Calculated properties

rhombohedral CsIO₃ [R3m] / r2SCAN+rVV10 / K0: 28 GPa
hexagonal PtRhTe₃ [P6₃mc] / r2SCAN+D3 / K0: 76 GPa